Calculated properties

According to RPBE//r2SCAN+rVV10, the reaction Br* + H* → HBr(g) (recombinative desorption) at two neighbouring rebonded atoms at a step's foot (Si-Br and Ge-H) on otherwise clean Si(001)-2×1 with rebonded SB steps (4.73 nm² cell) (remark: not checked against measurements; a structure isn't fully relaxed; the steps were kept buckled, though a level form with spins is lower in some methods) has an energy of reaction to the separated products of 1.98 eV. At the r²SCAN level, W on Ta's site in Ta (Im-3m) shows a point-defect relaxation volume from a 216-site supercell calculation of -2.6 Å³, a nearest defect atom–Ta distance of 2.81 Å and a Bader net charge of the tungsten atom forming the defect of -0.93 e.